{"compound": "trigonal Ba3O9TiZr2", "space_group": "P-3m1", "system": "neutral missing O atom (next to 2 Zr), 30-atom supercell, elemental reference states", "method": "DFT-r2SCAN", "E_f [eV]": 6.8}
{"compound": "monoclinic AuCa3Pd8", "space_group": "Cm", "system": "neutral missing Pd atom (site 1 of 4), 36-atom supercell, elemental reference states", "method": "DFT-HSE06", "remark": "doubtful: it includes the strain energy of another functional's geometry", "E_f [eV]": 1.1}
{"compound": "rhombohedral As2B5P2Sb", "space_group": "R3m", "system": "neutral missing As atom (site 1 of 2), 30-atom supercell, elemental reference states", "method": "DFT-r2SCAN", "E_f [eV]": 5.8}
{"compound": "rhombohedral Al2NiRu4Ti", "space_group": "R-3m", "system": "neutral missing Ru atom (14-fold site), 32-atom supercell, elemental reference states", "method": "DFT-HSE06", "remark": "doubtful: it includes the strain energy of another functional's geometry", "E_f [eV]": 2.4}
{"compound": "rhombohedral CrV4", "space_group": "R-3m", "system": "neutral missing vanadium atom (14-fold site), supercell size: 35 atoms, chemical potential limit: V-rich", "method": "DFT-PBEsol", "E_f [eV]": 3.4}
{"compound": "orthorhombic La4Mg3", "space_group": "Cmmm", "system": "neutral missing Mg atom (site 1 of 2), supercell size: 28 atoms, chemical potential limit: Mg-rich", "method": "DFT-r2SCAN", "E_f [eV]": 0.9}
{"compound": "orthorhombic Al3Ca4Si", "space_group": "Pmm2", "system": "neutral H at an interstitial site, 32-atom supercell, elemental reference states", "method": "AM05", "remark": "doubtful: it includes the strain energy of another functional's geometry", "E_f [eV]": -0.4}
{"compound": "ZrWMo2S8", "space_group": "P3m1", "system": "neutral Mo vacancy (site 1 of 2), 36-atom cell, from the pure elements", "method": "optB88-vdW", "remark": "doubtful: it includes the strain energy of another functional's geometry", "E_f [eV]": 5.9}
{"compound": "Mg2FeO4", "space_group": "Fddd", "system": "neutral Mg vacancy, 28-atom cell, from the pure elements", "method": "DFT-HSE06", "remark": "doubtful: it includes the strain energy of another functional's geometry", "E_f [eV]": 7.1}
{"compound": "trigonal Al2C2NbTi3", "space_group": "P3m1", "system": "neutral Nb-on-Ti antisite (site 3 of 3), 32-atom supercell, elemental reference states", "method": "DFT-r2SCAN", "E_f [eV]": 0.1}
{"compound": "tetragonal Ag3Au12Zn", "space_group": "P4/mmm", "system": "neutral missing Ag atom (site 1 of 2), 32-atom supercell, elemental reference states", "method": "DFT-r2SCAN", "E_f [eV]": 0.6}
{"compound": "cubic AlHfO6Sr2", "space_group": "Fm-3m", "system": "neutral missing Hf atom, 40-atom supercell, elemental reference states", "method": "DFT-r2SCAN", "E_f [eV]": 18.4}
{"compound": "monoclinic ordered Mg0.25Zn0.75O", "space_group": "P21/m", "system": "neutral missing O atom (next to 2 Mg and 4 Zn), 32-atom supercell, elemental reference states", "method": "DFT-HSE06", "remark": "doubtful: it includes the strain energy of another functional's geometry", "E_f [eV]": 5.0}
{"compound": "monoclinic Fe2Ni5Pt5", "space_group": "C2/m", "system": "neutral missing Ni atom (next to 4 Ni and 8 Pt), 36-atom supercell, elemental reference states", "method": "DFT-PBEsol", "E_f [eV]": 1.4}
{"compound": "rhombohedral NSnY2", "space_group": "R-3m", "system": "neutral missing N atom, 28-atom supercell, elemental reference states", "method": "DFT-r2SCAN", "E_f [eV]": 4.8}
{"compound": "orthorhombic Mo2NbS8Ti", "space_group": "Imm2", "system": "neutral missing S atom (site 3 of 4), 24-atom supercell, elemental reference states", "method": "GAM", "remark": "doubtful: it includes the strain energy of another functional's geometry", "E_f [eV]": 2.4}